Computed values

- Y-substituted polar orthorhombic Hf₀.₅Zr₀.₅O₂ with Y on 6.25% of cation sites and 1.56% of the O sites vacant to compensate it, (001) film, equibiaxial strain -3%, one SQS realization, cell contents Hf₁₅Zr₁₅Y₂O₆₃: r2SCAN+rVV10 effective coordination number of Y 6.3, mean bond length of Y 2.232 Å, effective coordination number of Hf 6.7, mean bond length of Hf 2.107 Å, effective coordination number of Zr 6.7, mean bond length of Zr 2.119 Å
- t-phase Hf₀.₅Zr₀.₅O₂ (P42/nmc) doped with 6.25% Y (cation-site basis) and 3.12% F (anion-site basis), stress-free, Hf₁₅Zr₁₅Y₂O₆₂F₂ SQS supercell, one configuration: r2SCAN+rVV10 effective coordination number of Y 7.6, mean bond length of Y 2.298 Å, effective coordination number of Hf 6.4, mean bond length of Hf 2.130 Å, effective coordination number of Zr 6.8, mean bond length of Zr 2.158 Å
- HfO₂ in the tetragonal P42/nmc phase with 6.25% yttrium and 6.25% niobium substitution on the cation sublattice, polar-phase (001) in-plane lattice, ε_∥ = 0%, this phase in its lowest-energy epitaxial orientation, single quasirandom Hf₂₈Y₂Nb₂O₆₄ supercell: r2SCAN+rVV10 (remark: the tetragonal cell is distorted, and is tetragonal only on average) effective coordination number of Y 7.6, mean bond length of Y 2.300 Å, effective coordination number of Hf 6.5, mean bond length of Hf 2.128 Å, effective coordination number of Nb 4.3, mean bond length of Nb 1.913 Å
- Y-substituted polar orthorhombic ZrO₂ with Y on 6.25% of cation sites and 1.56% of the O sites vacant to compensate it, (001) film, equibiaxial strain -2%, one SQS realization, cell contents Zr₃₀Y₂O₆₃: r2SCAN+rVV10 effective coordination number of Y 6.4, mean bond length of Y 2.244 Å, effective coordination number of Zr 6.7, mean bond length of Zr 2.129 Å, effective coordination number of O 3.4, mean bond length of O 2.132 Å